Simulation summary

[rev-vdW-DF2] bare wurtzite ZnO(10-10), ordered monolayer of the phosphonic acid C6H7O3P (R-PO(OH)2 → RPO3H* + H*, R = phenyl, H* on a surface anion), 2.98 molecules per nm², 1 per cell (remark: this kind of calculation missed its lab check): adlayer thickness from the outermost atom of the uncoated surface to that of the adsorbates, disregarding hydrogen = 6.8 Å
[rev-vdW-DF2] bare W(110) surface, ordered monolayer of the alcohol C10H5F17O (R-OH → RO* + ½ H2, R = 1H,1H,2H,2H-perfluorodecyl), Γ = 3.54 molecules nm⁻², 1/cell (remark: this kind of calculation missed its lab check): adlayer thickness from the outermost atom of the uncoated surface to that of the adsorbates, disregarding hydrogen = 13.9 Å